Q: What does r²SCAN+rVV10 give for one H2O molecule in amorphous phase of Na2Si2O5 (at one cell's lowest site, centred 1.42 Å from the nearest atom of the undisturbed glass, closest contact H to O 1.56 Å, at rest) (remark: a learned potential made the glass; bonds of the glass change; for the intact gas, which may also react with the glass)?
A: The molecular Bader charge is -0.08 e, the largest bond distance within the molecule is 1.026 Å, the Δr_max of the host atoms is 1.50 Å and the glass deformation energy E_def is 0.61 eV.

Task: estimate the r²SCAN+rVV10 result for one H2O molecule in amorphous phase of CaMgSi2O6 (at one cell's bottleneck, in a ring of 3 Mg, 2 Si and 5 O atoms, centred 1.52 Å from the nearest atom of the undisturbed glass, closest contact H to O 1.54 Å, at the transition state) (remark: a learned potential made the glass; bonds of the glass change; for the intact gas, which may also react with the glass; one of the path's saddles is unconfirmed, so the barrier may be too low; a lower path may be missing).
Answer: molecular Bader charge -0.07 e, largest bond distance within the molecule 1.006 Å, Δr_max of the host atoms 0.98 Å and glass deformation energy E_def 0.91 eV

Task: estimate the r²SCAN+rVV10 result for one H2O molecule in amorphous phase of Nb2O5 (at one cell's bottleneck, in a ring of 5 Nb and 5 O atoms, centred 1.65 Å from the nearest atom of the undisturbed glass, closest contact H to O 2.17 Å, at the transition state) (remark: a learned potential made the glass; bonds of the glass change; for the intact gas, which may also react with the glass; one of the path's saddles is unconfirmed, so the barrier may be too low; a lower path may be missing).
Answer: molecular Bader charge 0.07 e, largest bond distance within the molecule 0.976 Å, Δr_max of the host atoms 1.17 Å, glass deformation energy E_def 1.36 eV and residual E_strain (gas removed) 0.09 eV

Q: What does r²SCAN+rVV10 give for one H2 molecule in amorphous phase of WO3 (at one cell's bottleneck, centred 3.05 Å from the nearest atom of the undisturbed glass, closest contact H to O 3.07 Å, at the transition state) (remark: a learned potential made the glass; its cells are open ones, with large voids; a lower path may be missing; the top is approximate, as no saddle converged)?
A: The molecular Bader charge is 0.00 e, the internuclear distance of the molecule's bond is 0.744 Å, the Δr_max of the host atoms is 0.02 Å and the glass deformation energy E_def is 0.00 eV.

Q: What does r²SCAN+rVV10 give for one N2 molecule in amorphous GeO2 (at one cell's lowest site, centred 2.77 Å from the nearest atom of the undisturbed glass, closest contact N to O 2.85 Å, at rest) (remark: a learned potential made the glass)?
A: The molecular Bader charge is 0.00 e, the internuclear distance of the molecule's bond is 1.112 Å, the Δr_max of the host atoms is 0.41 Å and the glass deformation energy E_def is 0.04 eV.

Task: estimate the r²SCAN+rVV10 result for one HF molecule in amorphous phase of GeSe2 (at one cell's bottleneck, centred 2.07 Å from the nearest atom of the undisturbed glass, closest contact H to Se 2.05 Å, at the transition state) (remark: a learned potential made the glass; a lower path may be missing).
Answer: molecular Bader charge -0.11 e, internuclear distance of the molecule's bond 0.962 Å, Δr_max of the host atoms 0.87 Å and glass deformation energy E_def 0.37 eV